Simulation summary

[HSE06@PBE] rhombohedral B2O3 (R-3c, No. 167), 2D form, 1L: ionization potential = 8.7 eV
[revPBE] rutile SnO2 (P42/mnm), (100) surface, 4.8 Å film: ionization potential = 7.9 eV [observed: SnO2 (P42/mnm): ionisation energy = 7.9 eV (valence band maximum relative to vacuum)]